Simulation summary

- Bi₂Ag₈Sb (space group C2/m): MACE-MPA-0 (machine-learned potential) (remark: without LO-TO splitting) highest-frequency Γ mode without LO–TO splitting 146 cm⁻¹
- GaAl₃S₄Te₂ (space group Cm): PET-OMAD-S (machine-learned potential) (remark: without LO-TO splitting) highest-frequency Γ mode without LO–TO splitting 478 cm⁻¹
- Zr2MoGe2 (space group P4/mbm): PBEsol (remark: without LO-TO splitting) highest-frequency Γ mode without LO–TO splitting 299 cm⁻¹
- SnIn₃Pt₄ (space group I4/mmm): PET-OMAD-S (machine-learned potential) (remark: without LO-TO splitting) highest-frequency Γ mode without LO–TO splitting 186 cm⁻¹
- NiPtCoSi₃ (space group Pmm2): PET-OMat-S (machine-learned potential) (remark: doubtful: it relaxed to a cell whose proportions differ from the given one's by over 8%; without LO-TO splitting) highest-frequency Γ mode without LO–TO splitting 409 cm⁻¹
- ordered Ba₀.₅Sr₀.₅O (space group P-6m2), +2% uniaxial strain along [11-20]: PBEsol (remark: without LO-TO splitting) highest-frequency Γ mode without LO–TO splitting 446 cm⁻¹
- InZn₃Ca (space group I4mm): MACE-MPA-0 (machine-learned potential) (remark: without LO-TO splitting) highest-frequency Γ mode without LO–TO splitting 161 cm⁻¹
- ordered Sn₀.₇₅Ge₀.₂₅S (space group R3m): PBEsol (remark: without LO-TO splitting) highest-frequency Γ mode without LO–TO splitting 214 cm⁻¹
- W4S7Te (space group P3m1): r2SCAN+D3(BJ) (remark: without LO-TO splitting) highest-frequency Γ mode without LO–TO splitting 437 cm⁻¹
- Co₃ZrHf₂ (space group P4/mmm): LDA (remark: doubtful; without LO-TO splitting) highest-frequency Γ mode without LO–TO splitting 195 cm⁻¹
- HfGeO₄ (hafnium germanate) (space group Pc): SevenNet-0 (machine-learned potential) (remark: without LO-TO splitting) highest-frequency Γ mode without LO–TO splitting 748 cm⁻¹
- Ni₇Co₅ (space group Cmmm): EAM (force field) (remark: without LO-TO splitting) highest-frequency Γ mode without LO–TO splitting 319 cm⁻¹
- MoWS₃Se, nanosheet, +2% uniaxial strain in its plane, at right angles to a shortest lattice vector: PET-OMat-S (machine-learned potential) (remark: without LO-TO splitting) highest-frequency Γ mode without LO–TO splitting 426 cm⁻¹
- LaGdGeN2O2 (space group P3m1): MACE-MPA-0 (machine-learned potential) (remark: without LO-TO splitting) highest-frequency Γ mode without LO–TO splitting 974 cm⁻¹
- Pt₆NiCu (space group I4/mmm): MACE-MPA-0 (machine-learned potential) (remark: without LO-TO splitting) highest-frequency Γ mode without LO–TO splitting 217 cm⁻¹
- FeIrScB₂ (space group I-4m2): HSE06 (remark: without LO-TO splitting) highest-frequency Γ mode without LO–TO splitting 645 cm⁻¹
- PtHfO₄ (space group Cmmm): SevenNet-l3i5 (machine-learned potential) (remark: without LO-TO splitting) highest-frequency Γ mode without LO–TO splitting 754 cm⁻¹
- Si₈H₁₉AlCl₂N₂ (space group P2₁): rVV10 (remark: without LO-TO splitting) highest-frequency Γ mode without LO–TO splitting 2239 cm⁻¹
- VMn₂S₄ (space group C2/m): SevenNet-0 (machine-learned potential) (remark: without LO-TO splitting) highest-frequency Γ mode without LO–TO splitting 302 cm⁻¹
- cubic sodium selenoantimonate (space group I-43m): PBEsol (remark: without LO-TO splitting) highest-frequency Γ mode without LO–TO splitting 248 cm⁻¹
- ordered Hf₁.₅Ti₀.₅Ir₃ (space group Amm2): PET-OMat-S (machine-learned potential) (remark: without LO-TO splitting) highest-frequency Γ mode without LO–TO splitting 223 cm⁻¹
- ScHf₃As₂ (space group P-4m2): PET-OMat-S (machine-learned potential) (remark: without LO-TO splitting) highest-frequency Γ mode without LO–TO splitting 313 cm⁻¹
- Ni₂NbZrSi₄ (space group P4mm): PET-OMat-S (machine-learned potential) (remark: without LO-TO splitting) highest-frequency Γ mode without LO–TO splitting 378 cm⁻¹
- HfSi₅N₈ (space group F-43m): SevenNet-0+D3(BJ) (machine-learned potential) (remark: without LO-TO splitting) highest-frequency Γ mode without LO–TO splitting 1144 cm⁻¹
- Ir₆NbHf₂Sc₃ (space group Cmmm): MACE-MPA-0 (machine-learned potential) (remark: without LO-TO splitting) highest-frequency Γ mode without LO–TO splitting 269 cm⁻¹
- Ga₂InY₂Sb₅ (space group I4mm): MACE-MPA-0 (machine-learned potential) (remark: without LO-TO splitting) highest-frequency Γ mode without LO–TO splitting 171 cm⁻¹
- SrCaNb2O6 (space group Pmn21): SevenNet-0 (machine-learned potential) (remark: without LO-TO splitting) highest-frequency Γ mode without LO–TO splitting 669 cm⁻¹
- AlMo₈ (space group C2/m): SevenNet-0 (machine-learned potential) (remark: without LO-TO splitting) highest-frequency Γ mode without LO–TO splitting 233 cm⁻¹
- MgCu₂I₄ (space group Cmmm): PET-OMAD-S+D3(BJ) (machine-learned potential) (remark: without LO-TO splitting) highest-frequency Γ mode without LO–TO splitting 259 cm⁻¹
- Ag₃Ru₄W (space group I4/mmm): PET-OMat-S (machine-learned potential) (remark: without LO-TO splitting) highest-frequency Γ mode without LO–TO splitting 218 cm⁻¹
- CuPtCo₂ (space group Pmmm): LDA (remark: without LO-TO splitting) highest-frequency Γ mode without LO–TO splitting 268 cm⁻¹
- TaFeIrNi (space group Pmmm): LDA (remark: without LO-TO splitting) highest-frequency Γ mode without LO–TO splitting 259 cm⁻¹